Computed values

* gas-phase abstraction pathway from MoCl₄ + GeH₃ to MoCl₃ + GeH₃Cl: transition-state theory with Eckart tunneling on ωB97M-V//ωB97X-D3(BJ) (remark: not checked against measurements; overstated, as the saddle lies below the reactants) decadic logarithm of the reaction rate constant in cm³ per molecule per second at 100 °C in the high-pressure limit -10.4, decadic logarithm of the reaction rate constant in cm³ per molecule per second at 200 °C in the high-pressure limit -11.1, decadic logarithm of the reaction rate constant in cm³ per molecule per second at 300 °C in the high-pressure limit -11.5, decadic logarithm of the reaction rate constant in cm³ per molecule per second at 400 °C in the high-pressure limit -11.8
* reaction of Ti(CH₃)Cl₃ with HCOOH to form Ti(HCOO)Cl₃ and CH₄ in the gas phase: transition-state theory with Eckart tunneling on PW6B95-D3(BJ)//ωB97X-D3(BJ) (remark: the same calculation in ωB97M-V missed its lab check on rates) decadic logarithm of the reaction rate constant in cm³ per molecule per second at 100 °C in the high-pressure limit -19.1, decadic logarithm of the reaction rate constant in cm³ per molecule per second at 200 °C in the high-pressure limit -18.4, decadic logarithm of the reaction rate constant in cm³ per molecule per second at 300 °C in the high-pressure limit -17.8, decadic logarithm of the reaction rate constant in cm³ per molecule per second at 400 °C in the high-pressure limit -17.4
* gas-phase ligand-exchange reaction SiF₄ + SiCl(CH₃)₃ → SiClF₃ + SiF(CH₃)₃: transition-state theory with Eckart tunneling on PW6B95-D3(BJ)//ωB97X-D3(BJ) (remark: not checked against measurements) decadic logarithm of the reaction rate constant in cm³ per molecule per second at 100 °C in the high-pressure limit -35.3, decadic logarithm of the reaction rate constant in cm³ per molecule per second at 200 °C in the high-pressure limit -30.9, decadic logarithm of the reaction rate constant in cm³ per molecule per second at 300 °C in the high-pressure limit -28.0, decadic logarithm of the reaction rate constant in cm³ per molecule per second at 400 °C in the high-pressure limit -25.9
* the gas-phase silylation RhCl3 + SiHCl3 → Rh(SiCl3)Cl2 + HCl: transition-state theory with Eckart tunneling on CCSD(T)//ωB97X-D3(BJ) (remark: not checked against measurements; a ground state's spin is unsure; overstated, as the saddle lies below the reactants; its basis overbinds saddles with such heavy atoms, so the barrier is probably too low) decadic logarithm of the reaction rate constant in cm³ per molecule per second at 100 °C in the high-pressure limit -9.6, decadic logarithm of the reaction rate constant in cm³ per molecule per second at 200 °C in the high-pressure limit -9.6, decadic logarithm of the reaction rate constant in cm³ per molecule per second at 300 °C in the high-pressure limit -9.6, decadic logarithm of the reaction rate constant in cm³ per molecule per second at 400 °C in the high-pressure limit -9.7
* the gas-phase protolysis Mo(OH)2Cl3 + H2O → Mo(OH)3Cl2 + HCl: transition-state theory with Eckart tunneling on CCSD(T)//ωB97X-D3(BJ) (remark: the same calculation in ωB97M-V missed its lab check on rates; its basis overbinds saddles with such heavy atoms, so the barrier is probably too low) decadic logarithm of the reaction rate constant in cm³ per molecule per second at 100 °C in the high-pressure limit -16.2, decadic logarithm of the reaction rate constant in cm³ per molecule per second at 200 °C in the high-pressure limit -15.8, decadic logarithm of the reaction rate constant in cm³ per molecule per second at 300 °C in the high-pressure limit -15.4, decadic logarithm of the reaction rate constant in cm³ per molecule per second at 400 °C in the high-pressure limit -15.2
* gas-phase abstraction Ru(dmbd)(CO)3 + O → Ru(CH3C(CH2)C(CH2)CH2)(CO)3 + OH, dmbd: 2,3-dimethylbutadiene: transition-state theory with Eckart tunneling on PBE0-D3(BJ)//ωB97X-D3(BJ) (remark: not checked against measurements; in ωB97M-V at 300 °C it's limited by collisions, so only an upper bound; overstated, as the saddle lies below the reactants; the pair may be trapped as a complex) decadic logarithm of the reaction rate constant in cm³ per molecule per second at 100 °C in the high-pressure limit -9.2, decadic logarithm of the reaction rate constant in cm³ per molecule per second at 200 °C in the high-pressure limit -9.2, decadic logarithm of the reaction rate constant in cm³ per molecule per second at 300 °C in the high-pressure limit -9.2, decadic logarithm of the reaction rate constant in cm³ per molecule per second at 400 °C in the high-pressure limit -9.1
* the gas-phase abstraction Ir(acac)(CO)2 + O → Ir(CH3C(O)CHC(CH2)O)(CO)2 + OH, acac: acetylacetonate: transition-state theory with Eckart tunneling on ωB97M-V//ωB97X-D3(BJ) (remark: not checked against measurements) decadic logarithm of the reaction rate constant in cm³ per molecule per second at 100 °C in the high-pressure limit -14.8, decadic logarithm of the reaction rate constant in cm³ per molecule per second at 200 °C in the high-pressure limit -14.3, decadic logarithm of the reaction rate constant in cm³ per molecule per second at 300 °C in the high-pressure limit -13.9, decadic logarithm of the reaction rate constant in cm³ per molecule per second at 400 °C in the high-pressure limit -13.6
* gas-phase ligand exchange W((CH3)3CN)2(N(CH3)2)2 + AlH3 → WH((CH3)3CN)2(N(CH3)2) + AlH2(N(CH3)2): transition-state theory with Eckart tunneling on PBE0-D3(BJ)//ωB97X-D3(BJ) (ωB97X-V for some structures) (remark: not checked against measurements; in ωB97M-V at 300 °C it's limited by collisions, so only an upper bound; overstated, as the saddle lies below the reactants; the pair may be trapped as a complex) decadic logarithm of the reaction rate constant in cm³ per molecule per second at 100 °C in the high-pressure limit -9.4, decadic logarithm of the reaction rate constant in cm³ per molecule per second at 200 °C in the high-pressure limit -9.3, decadic logarithm of the reaction rate constant in cm³ per molecule per second at 300 °C in the high-pressure limit -9.3, decadic logarithm of the reaction rate constant in cm³ per molecule per second at 400 °C in the high-pressure limit -9.3
* reaction of SiHClI₂ with HCl to form SiCl₂I₂ and H₂ in the gas phase: transition-state theory with Eckart tunneling on r²SCAN-D4//ωB97X-D3(BJ) (remark: the same calculation in ωB97M-V missed its lab check on rates) decadic logarithm of the reaction rate constant in cm³ per molecule per second at 100 °C in the high-pressure limit -35.1, decadic logarithm of the reaction rate constant in cm³ per molecule per second at 200 °C in the high-pressure limit -30.5, decadic logarithm of the reaction rate constant in cm³ per molecule per second at 300 °C in the high-pressure limit -27.5, decadic logarithm of the reaction rate constant in cm³ per molecule per second at 400 °C in the high-pressure limit -25.4
* oxidative addition reaction Pt(CH₃)₂ + PH₃ → PtH(CH₃)₂(PH₂) in the gas phase: transition-state theory with Eckart tunneling on ωB97M-V//ωB97X-D3(BJ) (remark: this method missed its lab check on rates; a lower saddle may exist; needs a change of spin, so may be far slower; may be far slower at low pressure; the pair may be trapped as a complex; a path in another spin may be far faster; strong spin-orbit coupling is left out) decadic logarithm of the infinite-pressure rate coefficient in cm³ s⁻¹ molecule⁻¹ for the triplet route at 100 °C -27.6, decadic logarithm of the infinite-pressure rate coefficient in cm³ s⁻¹ molecule⁻¹ for the triplet route at 200 °C -24.3, decadic logarithm of the infinite-pressure rate coefficient in cm³ s⁻¹ molecule⁻¹ for the triplet route at 300 °C -22.1, decadic logarithm of the infinite-pressure rate coefficient in cm³ s⁻¹ molecule⁻¹ for the triplet route at 400 °C -20.5
* the gas-phase silylation Pt(CH3)2(CO)2 + Si2H6 → Pt(SiH3)(CH3)(CO)2 + SiH3CH3: transition-state theory with Eckart tunneling on CCSD(T)//ωB97X-D3(BJ) (remark: not checked against measurements; a far lower saddle may exist; its basis overbinds saddles with such heavy atoms, so the barrier is probably too low) decadic logarithm of the reaction rate constant in cm³ per molecule per second at 100 °C in the high-pressure limit -28.6, decadic logarithm of the reaction rate constant in cm³ per molecule per second at 200 °C in the high-pressure limit -25.8, decadic logarithm of the reaction rate constant in cm³ per molecule per second at 300 °C in the high-pressure limit -24.0, decadic logarithm of the reaction rate constant in cm³ per molecule per second at 400 °C in the high-pressure limit -22.7
* gas-phase protolysis Pt(CH3)2(cod) + (CH3)3CNH2 → Pt((CH3)3CNH)(CH3)(cod) + CH4, cod: 1,5-cyclooctadiene: transition-state theory with Eckart tunneling on PW6B95-D3(BJ)//ωB97X-D3(BJ) (remark: the same calculation in ωB97M-V missed its lab check on rates) decadic logarithm of the reaction rate constant in cm³ per molecule per second at 100 °C in the high-pressure limit -38.1, decadic logarithm of the reaction rate constant in cm³ per molecule per second at 200 °C in the high-pressure limit -33.7, decadic logarithm of the reaction rate constant in cm³ per molecule per second at 300 °C in the high-pressure limit -30.7, decadic logarithm of the reaction rate constant in cm³ per molecule per second at 400 °C in the high-pressure limit -28.5
* the gas-phase protolysis Al(CH3)2Cl + CH3CH(CH3)OH → Al(CH3CH(CH3)O)(CH3)Cl + CH4: transition-state theory with Eckart tunneling on ωB97M-V//ωB97X-D3(BJ) (remark: this method missed its lab check on rates; overstated, as the saddle lies below the reactants) decadic logarithm of the reaction rate constant in cm³ per molecule per second at 100 °C in the high-pressure limit -12.5, decadic logarithm of the reaction rate constant in cm³ per molecule per second at 200 °C in the high-pressure limit -13.2, decadic logarithm of the reaction rate constant in cm³ per molecule per second at 300 °C in the high-pressure limit -13.6, decadic logarithm of the reaction rate constant in cm³ per molecule per second at 400 °C in the high-pressure limit -13.8
* the gas-phase ligand exchange SiH(CH3)3 + SiH4 → SiH2(CH3)2 + SiH3CH3: transition-state theory with Eckart tunneling on r²SCAN-D4//ωB97X-D3(BJ) (remark: not checked against measurements) decadic logarithm of the reaction rate constant in cm³ per molecule per second at 100 °C in the high-pressure limit -52.6, decadic logarithm of the reaction rate constant in cm³ per molecule per second at 200 °C in the high-pressure limit -44.3, decadic logarithm of the reaction rate constant in cm³ per molecule per second at 300 °C in the high-pressure limit -38.9, decadic logarithm of the reaction rate constant in cm³ per molecule per second at 400 °C in the high-pressure limit -35.1
* oxidative addition reaction RhCl(PF₃) + H₂S → RhH(SH)Cl(PF₃) in the gas phase: transition-state theory with Eckart tunneling on CCSD(T)//ωB97X-D3(BJ) (remark: the same calculation in ωB97M-V missed its lab check on rates; in ωB97M-V at 300 °C it's limited by collisions, so only an upper bound; part of the path wasn't followed, so the barrier may be higher; needs a change of spin, so may be far slower; another path, which needs no crossing of spins, may set the rate; overstated, as the saddle lies below the reactants; may be far slower at low pressure; its basis overbinds saddles with such heavy atoms, so the barrier is probably too low) log10 of the high-pressure-limit rate constant (cm³ molecule⁻¹ s⁻¹) for the singlet pathway at 100 °C -9.4, log10 of the high-pressure-limit rate constant (cm³ molecule⁻¹ s⁻¹) for the singlet pathway at 200 °C -9.3, log10 of the high-pressure-limit rate constant (cm³ molecule⁻¹ s⁻¹) for the singlet pathway at 300 °C -9.3, log10 of the high-pressure-limit rate constant (cm³ molecule⁻¹ s⁻¹) for the singlet pathway at 400 °C -9.3
* gas-phase ligand-exchange reaction In(CH₃)₃ + BBr₃ → In(CH₃)₂Br + BBr₂CH₃: transition-state theory with Eckart tunneling on ωB97M-V//ωB97X-D3(BJ) (remark: not checked against measurements) decadic logarithm of the reaction rate constant in cm³ per molecule per second at 100 °C in the high-pressure limit -18.0, decadic logarithm of the reaction rate constant in cm³ per molecule per second at 200 °C in the high-pressure limit -17.4, decadic logarithm of the reaction rate constant in cm³ per molecule per second at 300 °C in the high-pressure limit -17.1, decadic logarithm of the reaction rate constant in cm³ per molecule per second at 400 °C in the high-pressure limit -16.8